DFT results

According to TASK on r2SCAN geometries, R3m InGaZnO4 with 11.1% of the Ga atoms replaced by Ce (1.4×10²¹ cm⁻³) (layered Ga/Zn ordering, periodically repeated neutral impurities, r2SCAN lattice of the pure host crystal, spin-orbit coupling not included) (remark: not checked against measurements; dopant states pin the Fermi level, so the carrier count is an estimate) has a mean energy of the lowest majority-spin Ce f level in the conduction band (above the valence band edge) of 3.19 eV, a bottom of the lowest majority-spin Ce f level in the conduction band (above the valence band edge) of 3.08 eV, a top of the lowest majority-spin Ce f level in the conduction band (above the valence band edge) of 3.24 eV, a filling of the lowest majority-spin Ce f level in the conduction band of 96 % and a share on Ce of the lowest majority-spin Ce f level in the conduction band of 85 %.
At the TASK on r2SCAN geometries level, R3m InGaZnO4 with 25% of the Ga atoms replaced by Ce (3.1×10²¹ cm⁻³) (layered Ga/Zn ordering, periodically repeated neutral impurities, r2SCAN lattice of the pure host crystal, spin-orbit coupling not included) (remark: not checked against measurements; dopant states pin the Fermi level, so the carrier count is an estimate) shows a mean energy of the lowest majority-spin Ce f level in the conduction band (above the valence band edge) of 3.22 eV, a bottom of the lowest majority-spin Ce f level in the conduction band (above the valence band edge) of 2.53 eV, a top of the lowest majority-spin Ce f level in the conduction band (above the valence band edge) of 3.37 eV, a filling of the lowest majority-spin Ce f level in the conduction band of 93 % and a share on Ce of the lowest majority-spin Ce f level in the conduction band of 85 %.